DFT results

r2SCAN+rVV10 run on amorphous form of AlOF, reaction Al(OCH3)* + F* + Si(CH3)3(OCH3)(g) → Al(OCH3)2* + SiF(CH3)3(g) at a top Al atom (originally bonded to 4 F and 2 O), in a rebuilt form of the surface, 1.39 nm² cell (remark: not checked against measurements; one site of one small amorphous model) finished: reaction energy of the ligand's uptake = -0.38 eV
ωB97M-V//r2SCAN+rVV10 run on ZnF2(110) surface with one added formula unit of ZnF2, reaction Zn* + F* + CH4(g) → Zn(CH3)* + HF(g) at the added Zn atom (originally bonded to 5 F), 1.65 nm² cell (remark: not checked against measurements) finished: reaction energy of the ligand's uptake = 1.31 eV